First-principles data

| Crystal | Method | Remark | Electronic dielectric constant | Static dielectric constant |
|---|---|---|---|---|
| amorphous Sn0.65In0.28Ga0.07O1.825 | r2SCAN+rVV10 | a learned potential made the glass | 4.31 | 16.5 |
| amorphous La38Nb34Hf28 oxide | r2SCAN+rVV10 | a learned potential made the glass | 4.40 | 23.8 |
| amorphous Zn0.79Sn0.21O1.21 | r2SCAN+rVV10 | a learned potential made the glass | 4.27 | 14.0 |
| amorphous Al0.7Nb0.24La0.06O1.74 | r2SCAN+rVV10 | a learned potential made the glass | 3.42 | 12.4 |